Calculated properties

| Crystal | Case | Theory | Remark | Mean polar displacement of Ti along a [Å] | Mean polar displacement of Ti along b [Å] | Mean polar displacement of Ti along c [Å] |
|---|---|---|---|---|---|---|
| Sr-site-substituted SrTiO3 in the perovskite structure (4 Ca per 8 f.u.) | 0% biaxially strained (111) film modeled by one SQS, P1 space group, pseudocubic axes ordered a ≤ b ≤ c | r2SCAN+rVV10 | not checked against measurements; the perovskite cell's tilts and polarity may come from its cation order; omits the quantum motion that keeps real SrTiO3 non-polar; includes local shifts around the defects | 0.001 | 0.010 | 0.142 |
| CaTiO3 perovskite | (001) film at +2% biaxial strain, space group Pmn21, pseudocubic axes a ≤ b | DFT-LDA | not checked against measurements | 0.075 | 0.075 | 0.000 |